Q: What does DFT (r2SCAN) give for the (Si_Hf–Ti_Hf) defect complex in baddeleyite-type HfO2 (charge -1, C1 symmetry)?
A: The average distance between the defect Si atom and 3 neighboring O atoms is 1.651 Å and the total spin magnetic moment is 1 Bohr magnetons.